Calculated properties

Within HSE06, the (1 0 0) face of CaScPt₂Al [I4̄m2] (10.4 Å film) is found to have a density of states within about 0.2 eV of the Fermi level of 0.424 states/eV per atom.

Within HSE06, the (001) surface of LaZnGa3 [P21/m] (11.4 Å film) is found to have a density of states within about 0.2 eV of the Fermi level of 0.316 states/eV per atom.